DFT results

the tetragonal CsBaAs (102) surface (P4/nmm) was studied in r2SCAN+rVV10, where its surface energy equals 0.37 J/m^2.

the hexagonal La3CuSiS7 (10-10) surface (P6_3) was studied in r²SCAN, where its surface energy equals 0.66 J/m^2.

the cubic Y2RuAl (210) surface (Fm-3m) was studied in r²SCAN, where its surface energy equals 1.22 J/m^2.

The (105) surface of Sr2Ti2As2H3 (I4/mmm) was studied in r2SCAN+rVV10, where its surface energy equals 1.29 J/m^2.

the monoclinic Lu3SbS6 (010) surface (C2/c) was studied in r2SCAN+rVV10, where its surface energy equals 0.28 J/m^2.

Within r²SCAN, the A15 Mo3Al (210) surface is found to have a surface energy of 3.05 J/m^2.

The (111) surface of ScPd (Pm-3m) was studied in r2SCAN+rVV10, where its surface energy equals 1.69 J/m^2.

the marcasite-type OsAs2 (110) surface was studied in r2SCAN+rVV10, where its surface energy equals 1.93 J/m^2.

Within r²SCAN, the tetragonal LaRuP (001) surface (P4/nmm) is found to have a surface energy of 0.37 J/m^2.

the cubic ThRh3B (221) surface (Pm-3m) was studied in r2SCAN+rVV10, where its surface energy equals 2.37 J/m^2.

Within PBE, the cubic Ni3Be (111) surface (Pm-3m) is found to have a surface energy of 1.90 J/m^2.

the orthorhombic CsNiAs (100) surface (Pnma) was studied in r²SCAN, where its surface energy equals 0.34 J/m^2.